{"compound": "stannite-type Cu₂HgSnS₄", "method": "r2SCAN meta-GGA", "average vibrational frequency of the copper atoms [1/cm]": 109, "average vibrational frequency of the mercury atoms [1/cm]": 57, "average vibrational frequency of the tin atoms [1/cm]": 139, "average vibrational frequency of the sulfur atoms [1/cm]": 253}
{"compound": "As3 Bi1 S6", "space_group": "P2₁/m, no. 11", "system": "electrons as charge carriers", "method": "HSE06+SOC", "maximum PF/τ at 300 K [×10¹⁰ W/(m K² s)]": 8.3, "maximum PF/τ at 600 K [×10¹⁰ W/(m K² s)]": 14, "maximum PF/τ at 900 K [×10¹⁰ W/(m K² s)]": 19}
{"compound": "C₁₀H₈AgClN₂", "space_group": "C2/c, no. 15", "method": "r²SCAN+rVV10", "upper limit of the phonon spectrum [1/cm]": 3179}
{"compound": "In3ZrF7", "space_group": "P1", "method": "r²SCAN and r²SCAN+rVV10", "remark": "signs depend on the cell's orientation", "electronic EO coefficient r11^el [pm/V]": -1.72, "electronic EO coefficient r53^el [pm/V]": 0.22, "electronic EO coefficient r63^el [pm/V]": -0.82, "electronic EO coefficient r23^el [pm/V]": 0.31, "electronic EO coefficient r52^el [pm/V]": -0.80, "electronic EO coefficient r13^el [pm/V]": 0.85}
{"compound": "delafossite LuAgO₂", "method": "r2SCAN meta-GGA", "avg. on-site spring constant k of Ag [N/m]": 128, "avg. on-site spring constant k of Lu [N/m]": 232, "avg. on-site spring constant k of O [N/m]": 185}
{"compound": "InAlCrF6", "space_group": "C2", "system": "at 300 K", "method": "r²SCAN+U", "phonon frequency at which cumulative κ_lat reaches 50% of the total [1/cm]": 51, "phonon frequency at which cumulative κ_lat reaches 90% of the total [1/cm]": 387}
{"compound": "MoAl₃ intermetallic", "space_group": "C2/m, no. 12", "method": "HSE06+SOC", "Seebeck coefficient α without doping (third most conductive axis, T = 300 K) [μV K⁻¹]": 257, "Seebeck coefficient α without doping (third most conductive axis, T = 600 K) [μV K⁻¹]": 147, "Seebeck coefficient α without doping (third most conductive axis, T = 900 K) [μV K⁻¹]": 70}
{"compound": "Hf1 La1 O6 Sb1", "space_group": "P3̄1c, no. 163", "system": "at 300 K", "method": "r2SCAN meta-GGA", "phonon frequency at which cumulative κ_lat reaches 50% of the total [1/cm]": 55, "phonon frequency at which cumulative κ_lat reaches 90% of the total [1/cm]": 155}